Calculated properties

r2SCAN gives BeV₃N₄ (space group P6₃mc) a density ρ of 5.43 g/cm³ and a D(E_F) of 0.199 per eV per atom.

r2SCAN predicts that VNiSi₂ (space group P2₁) has a density ρ of 5.67 g/cm³, an energy relative to the most stable decomposition products of 129 meV per atom, an E_coh of 5.06 eV per atom and a D(E_F) of 0.61 per eV per atom.

r2SCAN+rVV10 gives BaV₂OTe₂ (space group P4/mmm) a density ρ of 6.22 g/cm³, an energy relative to the most stable decomposition products of 138 meV per atom and an E_coh of 4.85 eV per atom.

r2SCAN predicts that Cu3HfO5 (space group P21/c) has a density ρ of 7.53 g/cm³, an energy relative to the most stable decomposition products of 47 meV per atom and an E_coh of 5.32 eV per atom.

r2SCAN+rVV10 predicts that NiC (space group F-43m) has a density ρ of 5.91 g/cm³, an energy relative to the most stable decomposition products of 919 meV per atom, an E_coh of 5.39 eV per atom and a D(E_F) of 0.49 per eV per atom.

r2SCAN+rVV10 predicts that LiYZn₂S₄ (space group P-3m1) has a density ρ of 3.67 g/cm³, an energy relative to the most stable decomposition products of 74 meV per atom and an E_coh of 4.19 eV per atom.

r2SCAN gives Fe₄Be₂₁B₃ (space group R-3m) a density ρ of 3.38 g/cm³, an energy relative to the most stable decomposition products of 76 meV per atom, an E_coh of 4.22 eV per atom and a D(E_F) of 0.17 per eV per atom.

r2SCAN+U gives Fe2Ti8O19 (space group C2/m) a density ρ of 4.37 g/cm³ and an energy relative to the most stable decomposition products of 20 meV per atom.

Measurements on Li2O (Fm-3m) find a density of 2.013 g/cm³ (CaF2 type) and a cohesive energy of 4.16 eV per atom. r2SCAN predicts that α-Li₂O has a density ρ of 2.08 g/cm³, an energy relative to the most stable decomposition products of -734 meV per atom and an E_coh of 3.98 eV per atom.

r2SCAN gives Ba2Fe3IrAs4 (space group P4/nmm) a density ρ of 7.25 g/cm³, an energy relative to the most stable decomposition products of 130 meV per atom, an E_coh of 4.25 eV per atom and a D(E_F) of 0.25 per eV per atom.

r2SCAN+rVV10 predicts that ScCrTaO7 (space group P1) has a density ρ of 4.22 g/cm³, an energy relative to the most stable decomposition products of 66 meV per atom and an E_coh of 6.36 eV per atom.

r2SCAN gives GaMoO₂ (space group P-1) a density ρ of 7.23 g/cm³, an energy relative to the most stable decomposition products of 86 meV per atom, an E_coh of 5.17 eV per atom and a D(E_F) of 0.18 per eV per atom.

r2SCAN predicts that BaLaTaO5 (space group Pnma) (no spin) has a density ρ of 7.18 g/cm³ and an E_coh of 6.93 eV per atom.

r2SCAN+rVV10 predicts that AuGaTiS4 (space group P21/c) has a density ρ of 4.97 g/cm³, an energy relative to the most stable decomposition products of 11 meV per atom, an E_coh of 4.38 eV per atom and a D(E_F) of 0.07 per eV per atom.

As measured, FeS (phase not stated) has a cohesive energy of 792 kJ/mol, or 4.1 eV per atom (heats of formation). As measured, FeS (α, hexagonal, P-62c) has a density of 4.74 g/cm³ (298 K). r2SCAN predicts that FeS (space group P2/c) has a density ρ of 3.70 g/cm³, an E_coh of 4.33 eV per atom and a D(E_F) of 0.128 per eV per atom.

r2SCAN gives La3V4Fe3 (space group P-3m1) a density ρ of 6.07 g/cm³, an energy relative to the most stable decomposition products of 134 meV per atom, an E_coh of 4.39 eV per atom and a D(E_F) of 0.82 per eV per atom.

r2SCAN predicts that Cs₃Au₃Bi₂ (space group C2/m) has a density ρ of 6.84 g/cm³, an energy relative to the most stable decomposition products of -18 meV per atom and an E_coh of 2.57 eV per atom.

r2SCAN gives Mn2CoBe (space group P42/mnm) a density ρ of 6.50 g/cm³, an energy relative to the most stable decomposition products of 136 meV per atom, an E_coh of 3.86 eV per atom and a D(E_F) of 0.35 per eV per atom.

r2SCAN+rVV10 predicts that SrGa₂BiAs (space group R-3m) has a density ρ of 6.14 g/cm³, an E_coh of 3.28 eV per atom and a D(E_F) of 0.018 per eV per atom.

r2SCAN predicts that La₅Ga₂O₂ (space group Ima2) has a density ρ of 5.95 g/cm³, an energy relative to the most stable decomposition products of 56 meV per atom, an E_coh of 5.09 eV per atom and a D(E_F) of 0.57 per eV per atom.

r2SCAN+rVV10 gives CuBi₃ (space group P2₁/c) a density ρ of 9.76 g/cm³, an energy relative to the most stable decomposition products of 30 meV per atom, an E_coh of 2.91 eV per atom and a D(E_F) of 0.18 per eV per atom.

Experimentally, Fe2O(PO4) (Pnma) has a density of 4.18 g/cm³ (single crystal, direct density measurement). r2SCANh predicts that β-Fe₂O(PO₄) (space group I4₁/amd) has a density ρ of 4.16 g/cm³.

In the lab, Ag3Al (Mn type (cP20), P4332) shows a density of 8.7 g/cm³. r2SCAN predicts that Ag₃Al (space group I4/mmm) (no spin) has a density ρ of 8.75 g/cm³, an E_coh of 3.08 eV per atom and a D(E_F) of 0.301 per eV per atom.

r2SCAN+rVV10 gives PtSnO₄(CO₂) (space group Pmn2₁) (no spin) a density ρ of 6.50 g/cm³.

r2SCAN gives V6ZnSn (space group Amm2) a density ρ of 7.00 g/cm³ and an E_coh of 4.14 eV per atom.

r2SCAN predicts that Sc₂GaO₄ (space group C2/m) has a density ρ of 4.41 g/cm³, an energy relative to the most stable decomposition products of 135 meV per atom and an E_coh of 6.31 eV per atom.

r2SCAN gives Ga₈Si (space group C2/m) a density ρ of 5.52 g/cm³, an energy relative to the most stable decomposition products of 38 meV per atom, an E_coh of 3.00 eV per atom and a D(E_F) of 0.15 per eV per atom.

r2SCAN gives FePaO4 (space group I41/amd) a density ρ of 7.19 g/cm³, an energy relative to the most stable decomposition products of 35 meV per atom and an E_coh of 6.65 eV per atom.

r2SCAN+D4 predicts that Bi₂AsS₂ (space group C2/m) has a density ρ of 7.14 g/cm³ and an energy relative to the most stable decomposition products of 15 meV per atom.

r2SCAN+rVV10 predicts that HfGeF₈ (space group P6₂22) has a density ρ of 4.88 g/cm³, an energy relative to the most stable decomposition products of 37 meV per atom and an E_coh of 5.09 eV per atom.

r2SCAN+rVV10 predicts that Rb2SrMn4P4 (space group I4/mmm) has a density ρ of 4.16 g/cm³, an energy relative to the most stable decomposition products of 16 meV per atom and an E_coh of 3.68 eV per atom.

r2SCAN predicts that Ga2ZrO5 (space group C2/c) has a density ρ of 5.85 g/cm³, an energy relative to the most stable decomposition products of 127 meV per atom and an E_coh of 5.78 eV per atom.